Computed values

h-boron nitride, boron vacancy adjacent to substitutional beryllium on the boron site, at the measured lattice, charge -1, spin 1/2, about C1 symmetry, nucleus: B with 3 N at 1.39 to 1.45 Å, 1.39 Å from the atom with the most spin | DD-PBE0 on HSE06 geometries | ¹¹B Fermi contact term A_iso: -13.3 MHz | axial part b of the boron-11 hyperfine tensor (where A∥ = a + 2b): 6.86 MHz | e²qQ/h for ¹¹B: 3.62 MHz | integrated spin magnetization in the atom's Voronoi volume: 0.006 electrons